Computed values

When Li₄P₄O₈N₄H₄·4H₂O (space group #2) is calculated with r²SCAN, the C45 is -2.6 GPa, the C46 is -0.7 GPa and the C56 is 2.4 GPa.